Computed values

When a Si vacancy with added 3 H near the interface of nitrided SiO2 on 4H-SiC(11-20) (d = 2.2 Å into 4H-SiC from interface 1) is calculated with r²SCAN (remark: one site in one model; a nearby site is lower; a lower state of another sort isn't counted; not checked against measurements), the binding energy (positive if bound) relative to 3 separate atoms of interstitial H 6.8 Å into the 4H-SiC (Fermi level at the CBM of 4H-SiC) is 8.31 eV.